DFT results

Q: What does PBEsol give for InGaAlP₃ in Cm?
A: The hole mass (harmonic mean over directions) is 0.243 m_e, the shear modulus (Hill average) is 42.55 GPa, the Young's modulus (Hill average) is 108.2 GPa, the Poisson's ratio (Hill average) is 0.272 and the Vickers hardness (empirical estimate) is 6.425 GPa.

Q: What does PBEsol give for the (001) surface of rock-salt scandium bismuthide in Fm3̄m (11.9 Å film)?
A: The density of states within about 0.2 eV of the Fermi level is 0.205 states/eV per atom.

Experiment gives PdO (P42/mmc) a band gap of 0.8 eV.
Q: What does LDA give for tetragonal PdO in P42/mmc?
A: The calculated band gap is 0.0 eV.

Q: What does PET-MAD-S 1.6 (machine-learned potential) give for the (112̄0) surface of CuGaSSe in P3m1 (5.8 Å film)?
A: The surface energy is 0.3 J/m².

Q: What does r²SCAN give for As(Se) in tiemannite (mercuric selenide) (1 in 16)?
A: The substitution energy is 1.2 eV.

Q: What does LAK give for Ga(Si) (site 2 of 2) in MgZnSi₂O₆ in R3 (25% Ga)?
A: The calculated widest gap near the Fermi level is 4.699 eV and the calculated gap between filled and empty levels is 0.000 eV.

Task: estimate the WC result for the (001) surface of Rb₂CaH₄ in I4/mmm (7.3 Å film) (remark: doubtful: it includes the strain energy of another functional's geometry).
Answer: surface energy 0.1 J/m²

Task: estimate the PBE+D3(BJ) result for CuPt-ordered InAlP2 in R3m.
Answer: shear modulus (Hill average) 38.40 GPa, Young's modulus (Hill average) 98.50 GPa, elastic constant C11 134.3 GPa, elastic constant C12 49.74 GPa, elastic constant C13 41.43 GPa and elastic constant C33 145.9 GPa

Task: estimate the SCAN result for the (100) surface of SnSiO₄ in P4̄2₁m (9.1 Å film) (remark: doubtful: it includes the strain energy of another functional's geometry).
Answer: surface energy 1.1 J/m²

Q: What does PBEsol give for Al₂SbAs in P3m1?
A: The lattice constant a is 4.176 Å, the lattice constant c is 6.889 Å, the density is 4.000 g/cm³, the mean distance to the nearest neighbour is 2.520 Å and the mean distance from Sb to its 4 nearest neighbours is 2.627 Å.

Task: estimate the PBEsol result for the (010) surface of Zn₂HfSnO₆ in P2₁/c (10.7 Å film).
Answer: electron affinity 4.6 eV

Q: What does PBEsol give for neutral Va(Se) (next to 1 Cd and 3 Zn) in CdZnSe₂ in R3m (under +2% of biaxial strain in the (0001) plane ({111} on the underlying cubic axes), 28-atom cell)?
A: The mean outward shift of the defect site's first shell of neighbours is -0.040 Å and the largest shift of a host atom is 1.335 Å.

Q: What does r²SCAN give for Cd(Fe) in KFeTe₂ in C2/c (under +3% of biaxial strain in the (010) plane, 1 in 8) (remark: doubtful: it includes the strain energy of another functional's geometry)?
A: The substitution energy is 0.1 eV.

Task: estimate the PBE result for the (110) surface of MnCo₂Pd in P4mm (5.8 Å film).
Answer: density of states within about 0.2 eV of the Fermi level 0.968 states/eV per atom, spin polarisation near the Fermi level -67.05 % and largest spin moment on one atom 3.918 μB

Q: What does r²SCAN give for In substituting for Si (site 9 of 9) in CSi3 in Pm (1 in 18)?
A: The density of states within about 0.4 eV of the Fermi level is 0.092 states/eV per atom.

Q: What does r²SCAN give for a neutral Al-on-Ga antisite (site 2 of 2) in Ga2Al3Sb5 in Cm (30-atom cell, from the pure elements) (remark: doubtful: it includes the strain energy of another functional's geometry)?
A: The defect formation energy is -0.1 eV.